Simulation summary

| Crystal | System | Method | Remark | Result |
|---|---|---|---|---|
| NH2-terminated α-cristobalite SiO2(101) (4.9 NH2/nm²) | reaction N-H* + HfCp(NMe2)3 → N-Hf(C5H5)(NMe2)2* + HNMe2 (HfCp(NMe2)3 = (cyclopentadienyl)tris(dimethylamido)hafnium), cell footprint 1.63 nm² | ωB97M-V//r2SCAN+rVV10 | r2SCAN+rVV10 missed its lab check on barriers; the slab has a lower form; the surface is metastable, as it has a lower form | activation barrier (from the adsorbed state) 0.62 eV; transition-state energy (relative to the separated reactants) -0.36 eV |
| amorphous HfO2 with 6.7 OH per nm² | reaction O-H* + HfCp(OMe)3 → O-Hf(OMe)3* + CpH (HfCp(OMe)3 = (cyclopentadienyl)trimethoxohafnium) at a full inhibitor layer of aniline (bound by aniline + OH* → C6H6N* + H2O; 4.2 per nm²), less one molecule per cell,, 1.19 nm² cell, gas at 10 Pa | transition-state theory on ωB97M-V//r2SCAN+rVV10 | not checked against measurements; a higher saddle may lie on the way; one patch of a glass that a learned potential made; the top may be a constrained point on the way into the layer; with estimated vibrations | log10 of the rate constant of the reaction from the adsorbed state in s⁻¹ (250 °C) -0.2 |
| bare Cu(111) | reaction [C6H5S]* + HfCl4 → Cl* + [C6H5S]HfCl3 at a full inhibitor layer of benzenethiol (bound by PhSH → C6H5S* + ½ H2; 5.4 per nm²), 1.48 nm² cell, gas at 10 Pa | transition-state theory on optB88-vdW//r2SCAN+rVV10 | not checked against measurements; from a constrained structure, not a true saddle; the top may be a constrained point on the way into the layer; with estimated vibrations | Arrhenius activation energy of the reaction from the adsorbed state (250 °C) 1.14 eV; log10 of the rate constant of the reaction from the adsorbed state in s⁻¹ (250 °C) 1.7; log10 of the reverse rate constant in s⁻¹ (250 °C) 8.2; log10 of the reaction probability per collision (250 °C) -11.1 |
| clean TiN(100) surface | reaction Co(CO)3(NO) → O* + C3CoNO3*, lateral cell area 1.16 nm², under 10 Pa of gas | transition-state theory on rev-vdW-DF2//r2SCAN+rVV10 | this method missed its lab check on sticking probabilities; its electronic state is in doubt; other bonds change too; the adsorbed molecule has a nearly broken bond | Arrhenius activation energy of the reaction from the adsorbed state (250 °C) 0.66 eV; log10 of the rate constant of the reaction from the adsorbed state in s⁻¹ (250 °C) 7.6 |